[r2SCAN] Nb2V5Cu3 (Pmm2, #25): largest site-resolved magnetic moment = 1.55 μ_B, magnetization = 0.02 T, magnitude of the spin polarisation of the Fermi-level density of states = 2 %
[r2SCAN] PaVN3 (Pnma, #62): largest site-resolved magnetic moment = 0.47 μ_B, magnetization = 0.00 T, magnitude of the spin polarisation of the Fermi-level density of states = 0.00 %, energy by which FM order is favored over the best competing order = -8.5 meV per magnetic atom
[r2SCANh] BaIr2O5 (Imma, #74): largest site-resolved magnetic moment = 0.73 μ_B, magnetization = 0.08 T
[r2SCAN] BaZrNbSe5 (P1, #1): largest site-resolved magnetic moment = 0.87 μ_B, energy by which FM order is favored over the best competing order = -61 meV per magnetic atom
[r2SCAN] LuTh3Cr8Al6C6 (Cm, #8): largest site-resolved magnetic moment = 1.85 μ_B, magnetization = 0.00 T, magnitude of the spin polarisation of the Fermi-level density of states = 11 %, energy by which FM order is favored over the best competing order = -129 meV per magnetic atom
[r2SCAN+U] ZnNi2GeO5 (P21/m, #11): largest site-resolved magnetic moment = 1.68 μ_B, magnetization = 0.00 T, energy by which FM order is favored over the best competing order = -53 meV per magnetic atom
[r2SCAN] Zn3AlCrN4 (P1, #1) (remark: the magnetic order is undecided): largest site-resolved magnetic moment = 1.71 μ_B, magnetization = 0.11 T, magnitude of the spin polarisation of the Fermi-level density of states = 55 %, energy by which FM order is favored over the best competing order = 0.0 meV per magnetic atom
[r2SCAN] Mn6SiB (Pmc21): largest site-resolved magnetic moment = 3.25 μ_B, magnetization = 0.00 T, magnitude of the spin polarisation of the Fermi-level density of states = 0.00 %
[r2SCAN] Ba2V5SbAs4 (I4/m, #87) (remark: the magnetic order is undecided): largest site-resolved magnetic moment = 1.83 μ_B, magnetization = 0.04 T, magnitude of the spin polarisation of the Fermi-level density of states = 25 %
[r2SCAN] Y2Fe3Ir (R-3m, #166): largest site-resolved magnetic moment = 2.82 μ_B, magnetization = 0.76 T, magnitude of the spin polarisation of the Fermi-level density of states = 41 %, energy by which FM order is favored over the best competing order = 128.7 meV per magnetic atom
[r2SCAN+U+rVV10] GeW2O7 (C2) (remark: the magnetic order is undecided): largest site-resolved magnetic moment = 0.37 μ_B, magnetization = 0.00 T, energy by which FM order is favored over the best competing order = -6 meV per magnetic atom
[r2SCAN] MnZrGeN3 (P-1, #2): largest site-resolved magnetic moment = 3.28 μ_B, magnetization = 0.00 T, magnitude of the spin polarisation of the Fermi-level density of states = 0.00 %, energy by which FM order is favored over the best competing order = -152 meV per magnetic atom
[r2SCAN+U] Cs4Li2Cu5AlF24 (P2/m, #10) (remark: the magnetic order is undecided): largest site-resolved magnetic moment = 1.21 μ_B, magnetization = 0.00 T, energy by which FM order is favored over the best competing order = -63 meV per magnetic atom
[r2SCAN+rVV10] Mn2CrSbS6 (I212121, #24): largest site-resolved magnetic moment = 4.01 μ_B, magnetization = 0.63 T, magnitude of the spin polarisation of the Fermi-level density of states = 100 %, energy by which FM order is favored over the best competing order = 17.9 meV per magnetic atom
[r2SCAN] LiFeAlTe4 (Pc, #7): largest site-resolved magnetic moment = 3.41 μ_B, magnetization = 0.00 T, magnitude of the spin polarisation of the Fermi-level density of states = 0.00 %, energy by which FM order is favored over the best competing order = -228 meV per magnetic atom
[r2SCAN] CoPb (P4/nmm, #129) (remark: the magnetic order is undecided): largest site-resolved magnetic moment = 1.95 μ_B, magnetization = 0.49 T, magnitude of the spin polarisation of the Fermi-level density of states = 33 %, energy by which FM order is favored over the best competing order = 0.0 meV per magnetic atom